First-principles data

r²SCAN + one-dimensional multiphonon theory with HSE06 coupling gives N on Si's site next to interstitial Ni in diamond cubic Si in Fd-3m (net spin 1 μB at charge 0 and 0 μB at charge -1) (remark: from an extrapolated curve; other routes probably dominate; such values missed their lab check badly, and real capture can be far faster) a direct multiphonon capture cross-section at 300 K (electron capture at charge 0) of 5.8e-19 cm² and a direct multiphonon capture cross-section at 300 K (hole capture at charge -1) of 7.1e-15 cm².
HISS + one-dimensional multiphonon theory with HSE06 coupling predicts that the Fe–vacancy complex (FeGa–VN) in wurtzite gallium mononitride in P6₃mc (spin-polarized, total moment 4 μB at charge state 0 and 3 μB at charge state -1) (remark: other routes probably dominate; such values missed their lab check badly, and real capture can be far faster) has a direct multiphonon capture cross-section at 300 K (electron capture at charge 0) of 7.9e-19 cm².
DD-r²SCAN + one-dimensional multiphonon theory with HSE06 coupling gives a Mg atom occupying a Si lattice site (MgSi) in 3C-carborundum in F4̄3m (spin-polarized, total moment 1 μB at charge state -1 and 0 μB at charge state -2) (remark: from an extrapolated curve; other routes probably dominate; such values missed their lab check badly, and real capture can be far faster) a direct multiphonon capture cross-section at 300 K (hole capture at charge -2) of 2.2e-17 cm².
HSE06 + one-dimensional multiphonon theory gives an In atom occupying an Al lattice site (InAl) in alpha-aluminum(III) oxide in R3̄c (spin-polarized, total moment 0 μB at charge state 0 and 1 μB at charge state -1) (remark: one charge is never the lowest (negative U); from an extrapolated curve; such values missed their lab check badly, and real capture can be far faster) a direct multiphonon capture cross-section at 300 K (electron capture at charge 0) of 5.7e-15 cm², a direct multiphonon capture cross-section at 150 K (electron capture at charge 0) of 2.7e-15 cm², a direct multiphonon capture cross-section at 450 K (electron capture at charge 0) of 9.7e-15 cm², a direct multiphonon capture coefficient at 300 K (electron capture at charge 0) of 1.1e-07 cm³/s and an activation energy of the capture cross-section near 300 K (electron capture at charge 0) of 0.04 eV.
HSE06 + one-dimensional multiphonon theory predicts that the Cu–H complex (Cu_Ga–Hᵢ) in zinc-blende gallium monoarsenide in F4̄3m (spin-polarized, total moment 1 μB at charge state 0 and 0 μB at charge state -1) (remark: from an extrapolated curve; near or past the s-wave limit, so it only shows fast capture; such values missed their lab check badly, and real capture can be far faster) has a direct multiphonon capture cross-section at 300 K (hole capture at charge -1) of 1.5e-13 cm², a direct multiphonon capture cross-section at 150 K (hole capture at charge -1) of 1.2e-13 cm², a direct multiphonon capture cross-section at 450 K (hole capture at charge -1) of 1.5e-13 cm², a direct multiphonon capture coefficient at 300 K (hole capture at charge -1) of 2.3e-06 cm³/s and an activation energy of the capture cross-section near 300 K (hole capture at charge -1) of 0.00 eV.
HISS + one-dimensional multiphonon theory with HSE06 coupling predicts that a Cu atom occupying a La lattice site (CuLa) in A-type lanthanum sesquioxide (spin-polarized, total moment 1 μB at charge state +1 and 0 μB at charge state 0) (remark: it has rearranged away from the named sites; the same atoms are lower as another defect; the host also self-traps holes; from an extrapolated curve; such values missed their lab check badly, and real capture can be far faster) has a direct multiphonon capture cross-section at 300 K (hole capture at charge 0) of 5.9e-15 cm².
r²SCAN + one-dimensional multiphonon theory with HSE06 coupling predicts that an Os atom occupying a Ga lattice site (OsGa) in monoclinic gallium sesquioxide (6-coordinate Ga site, mean Ga–O bond length 2.00 Å, spin-only moments 3 μB (charge +2) and 2 μB (charge +1)) (remark: from an extrapolated curve; other routes probably dominate; depends on where the coupling is taken; such values missed their lab check badly, and real capture can be far faster) has a direct multiphonon capture cross-section at 300 K (electron capture at charge +2) of 8.8e-17 cm².
HSE06 + one-dimensional multiphonon theory gives a Rh atom occupying a Hf lattice site (RhHf) in HfZrO₄ (hafnium zirconate) in Pc (spin-polarized, total moment 0 μB at charge state -1 and 1 μB at charge state -2) (remark: the host also self-traps holes; other routes probably dominate; such values missed their lab check badly, and real capture can be far faster) a direct multiphonon capture cross-section at 300 K (hole capture at charge -2) of 5.2e-24 cm², a direct multiphonon capture cross-section at 450 K (hole capture at charge -2) of 1.3e-22 cm², a direct multiphonon capture coefficient at 300 K (hole capture at charge -2) of 3.9e-17 cm³/s and an activation energy of the capture cross-section near 300 K (hole capture at charge -2) of 0.17 eV.
HSE06 + one-dimensional multiphonon theory gives a Pd atom occupying a Sn lattice site (PdSn) in tetragonal rutile tin(IV) oxide (spin-polarized, total moment 0 μB at charge state 0 and 1 μB at charge state -1) (remark: other routes probably dominate; such values missed their lab check badly, and real capture can be far faster) a direct multiphonon capture cross-section at 300 K (hole capture at charge -1) of 9.9e-24 cm², a direct multiphonon capture cross-section at 150 K (hole capture at charge -1) of 2.7e-24 cm², a direct multiphonon capture cross-section at 450 K (hole capture at charge -1) of 7e-23 cm², a direct multiphonon capture coefficient at 300 K (hole capture at charge -1) of 9.8e-17 cm³/s and an activation energy of the capture cross-section near 300 K (hole capture at charge -1) of 0.10 eV.
HISS + one-dimensional multiphonon theory with HSE06 coupling predicts that a Sr vacancy defect (VSr) in tetragonal strontium titanium trioxide (spin-polarized, total moment 1 μB at charge state -1 and 0 μB at charge state -2) (remark: one charge is never the lowest (negative U); depends on the cell's size; may include a distortion of the host itself; such values missed their lab check badly, and real capture can be far faster) has a direct multiphonon capture cross-section at 300 K (electron capture at charge -1) of 2.7e-22 cm².
HSE06 + one-dimensional multiphonon theory gives an Au atom occupying a Ge lattice site (AuGe) in argutite (germanium(IV) oxide) (total spin moment of 0 μB in the +1 charge state and 1 μB in the 0 charge state, with a metastable structure in the 0 charge state) (remark: the carrier changes its orbital on the way; other routes probably dominate; such values missed their lab check badly, and real capture can be far faster) a direct multiphonon capture cross-section at 300 K (hole capture at charge 0) of 7.4e-24 cm², a direct multiphonon capture cross-section at 150 K (hole capture at charge 0) of 6.7e-24 cm², a direct multiphonon capture cross-section at 450 K (hole capture at charge 0) of 1.1e-23 cm², a direct multiphonon capture coefficient at 300 K (hole capture at charge 0) of 7.6e-17 cm³/s and an activation energy of the capture cross-section near 300 K (hole capture at charge 0) of 0.02 eV.
DD-r²SCAN + one-dimensional multiphonon theory with HSE06 coupling predicts that a Se atom occupying an O lattice site (SeO) in c-diindium trioxide (spin-polarized, total moment 0 μB at charge state +4 and 1 μB at charge state +3) (remark: it has rearranged away from the named sites; one charge is never the lowest (negative U); from an extrapolated curve; other routes probably dominate; such values missed their lab check badly, and real capture can be far faster) has a direct multiphonon capture cross-section at 300 K (electron capture at charge +4) of 6.9e-17 cm².
HSE06 + one-dimensional multiphonon theory gives Cr on Ti's site in rutile TiO2 in P42/mnm (net spin 0 μB at charge +2 and 1 μB at charge +1) (remark: a lower electronic state was found; depends on the cell's size; from an extrapolated curve; other routes probably dominate; such values missed their lab check badly, and real capture can be far faster) a direct multiphonon capture cross-section at 300 K (electron capture at charge +2) of 2e-23 cm², a direct multiphonon capture cross-section at 150 K (electron capture at charge +2) of 3.2e-24 cm², a direct multiphonon capture cross-section at 450 K (electron capture at charge +2) of 1.7e-22 cm², a direct multiphonon capture coefficient at 300 K (electron capture at charge +2) of 2.5e-16 cm³/s and an activation energy of the capture cross-section near 300 K (electron capture at charge +2) of 0.11 eV.
DD-r²SCAN + one-dimensional multiphonon theory with HSE06 coupling gives As on Ge's site next to Bi on Ge's site in diamond-cubic Ge in Fd-3m (net spin 0 μB at charge +2 and 1 μB at charge +1) (remark: one charge is never the lowest (negative U); the pair isn't bound at some charges; other routes probably dominate; such values missed their lab check badly, and real capture can be far faster) a direct multiphonon capture cross-section at 300 K (hole capture at charge +1) of 8.8e-18 cm².
HSE06 + one-dimensional multiphonon theory gives a C atom occupying an O lattice site (CO) in rock-salt magnesium monoxide (spin-polarized, total moment 3 μB at charge state +1 and 2 μB at charge state 0) (remark: such values missed their lab check badly, and real capture can be far faster) a direct multiphonon capture cross-section at 300 K (hole capture at charge 0) of 2e-18 cm², a direct multiphonon capture cross-section at 150 K (hole capture at charge 0) of 1.5e-18 cm², a direct multiphonon capture cross-section at 450 K (hole capture at charge 0) of 4e-18 cm², a direct multiphonon capture coefficient at 300 K (hole capture at charge 0) of 1.6e-11 cm³/s and an activation energy of the capture cross-section near 300 K (hole capture at charge 0) of 0.03 eV.
HSE06 + one-dimensional multiphonon theory predicts that the In–H complex (In_Zn–Hᵢ) in zincite (zinc monoxide) (total spin moment of 1 μB in the +1 charge state and 0 μB in the 0 charge state, with a metastable structure in the 0 charge state) (remark: one charge is never the lowest (negative U); the pair isn't bound at some charges; near or past the s-wave limit, so it only shows fast capture; such values missed their lab check badly, and real capture can be far faster) has a direct multiphonon capture cross-section at 300 K (electron capture at charge +1) of 3.7e-13 cm², a direct multiphonon capture cross-section at 150 K (electron capture at charge +1) of 4e-13 cm², a direct multiphonon capture cross-section at 450 K (electron capture at charge +1) of 3.5e-13 cm², a direct multiphonon capture coefficient at 300 K (electron capture at charge +1) of 8.8e-06 cm³/s and an activation energy of the capture cross-section near 300 K (electron capture at charge +1) of 0.00 eV.